Computed values

anti-NiAs-type niobium(III) nitride by PBEsol+DMFT → maximum long-time d-shell magnetic moment in the paramagnetic phase 0.046 μ_B, max. d-shell μ_inst 1.590 μ_B, mass enhancement factor 1.102
cubic barium silicofluoride(110) surface (Fm-3m), 9.0 Å thick film by DFT (PBEsol) → surface energy 0.50 J/m^2
trigonal Zn3MgS2Te2 (P3m1), Al substitutional on Mg (Al_Mg) (next to 3 S and 1 Te), 1 out of 6 by r2SCAN meta-GGA (remark: doubtful: the k-mesh, or the interpolation on it, may be too coarse) → ⟨dNN⟩ (dopant site, 4-fold coordination) 2.436 Å
hexagonal Hg3ZnS4 (P6_3mc) by Stillinger-Weber (force field) → bulk modulus 68 GPa
orthorhombic TiZr3O8 (Cmmm) by r2SCAN meta-GGA → calculated E_gap 3.01 eV
monoclinic SnTaZrSe6 (Cm), two-dimensional crystal, 1-layer by rVV10 → cleavage energy Ecl 0.41 J/m^2
CsCO3 (R-3c) by MGGAC (remark: doubtful: a missing or small moment may come from starting with too little spin, or none) → calculated widest DOS gap near the Fermi level EF 6.014 eV, calculated energy gap between occupied and unoccupied states 0.000 eV
tetragonal Al2Ga3N2P3 (I-4m2) by r2SCAN+D3(BJ) → ΔHf -0.57 eV per atom